| Crystal | Space group | Theory | Result |
|---|---|---|---|
| Sr2Al2Ge3 | C2/m | DFT (r2SCAN) | unscreened Drude ħω_p 2.16 eV; minimum unscreened ħω_p over polarizations 1.43 eV; lowest bulk plasmon energy 13.11 eV; solar absorptance αs (opaque) 60 %; visible transmittance T_vis at a film thickness of 10 nm 30 %; width of the hyperbolic region 0.00 eV |
| NbNiCuZn | P4mm | DFT (r2SCAN) | perceptual lightness L* 77; a* (CIELAB colour) 7; CIELAB b* 8; C* value in CIELAB color space 11 |
| La5Os2O12 | C2/m | DFT (r2SCAN) | effective mass of electrons along the crystallographic a axis 4.7 m_0; electron effective mass along the b axis 18 m_0; effective mass of electrons along the ab-plane normal 28 m_0 |
| Pd4GeSe8 | R-3m | DFT (r2SCAN) | electric field gradient Vzz at Ge -3.52 ×10²¹ V/m²; ηQ(Ge) 0.00; magnitude of e²qQ/h at the Ge site 16.7 MHz; frequency of the uppermost Ge NQR line 2.78 MHz |
| Ba6Bi2PN | P21/c | r2SCAN+rVV10 | shear modulus 15.0 GPa; Young's modulus of elasticity 39.1 GPa; Poisson's coefficient ν 0.30; density ρ 5.59 g/cm3; bulk modulus −V(∂P/∂V) 33.2 GPa; universal anisotropy index (5G_V/GR + KV/KR − 6) 0.45 |
| Y2ZnPtO6 | P21/c | DFT (r2SCAN) | Y 4d electron count per atom (filled states) 1.2; occupied Y 4d band center relative to the valence band maximum -3.78 eV; Zn 3d electron count per atom (filled states) 9.9; occupied Zn 3d band center relative to the valence band maximum -5.16 eV; Pt 5d electron count per atom (filled states) 7.7; occupied Pt 5d band center relative to the valence band maximum -3.78 eV |
| La2Pd4CuSn3 | P-4m2 | DFT (r2SCAN) | magnitude of e²qQ/h at the Cu site 20.2 MHz; frequency of the uppermost Cu NQR line 10.1 MHz |
| WPd12 | Im-3 | DFT (r2SCAN) | W 5d electron count per atom (filled states) 4.5; barycentre of the filled part of the W 5d band referenced to the Fermi energy -4.01 eV; Pd 4d electron count per atom (filled states) 9.3; barycentre of the filled part of the Pd 4d band referenced to the Fermi energy -2.63 eV |